Calculations on Ga on As's site near the interface of Al2O3 on cation-terminated In0.5Ga0.5As(001) (5.0 Å into the In0.5Ga0.5As from interface 1, the upper cation-terminated (001) face of In0.5Ga0.5As against Al2O3, at a site bonded to 2 Ga + 2 In) with HISS (remark: one site in one model; shallow levels aren't counted) yield a stable defect charge at E_F − E_V = 0, with E_V that of In0.5Ga0.5As of 0.00 e and a stable charge q at the In0.5Ga0.5As conduction-band edge Fermi level position of -1 e.